crystal	space group	functional	result
Np2CmO6	C2	r²SCAN+U	absolute local spin moment on curium including SOC 6.19 μB; total spin mag. moment incl. SO coupling 11.58 μB per formula unit
TlCa2PuBr8	P2/m	r²SCAN+rVV10	Pu spin moment magnitude (with SOC) 4.64 μB; total spin mag. moment incl. SO coupling 4.86 μB per formula unit
Pu2BrF4	R-3m	r²SCAN+U	Pu spin moment magnitude (with SOC) 4.69 μB; total spin mag. moment incl. SO coupling 10.71 μB per formula unit
Rb2TlMoBr6	Pmmn	r²SCAN+U+rVV10	Mo spin moment magnitude (with SOC) 2.31 μB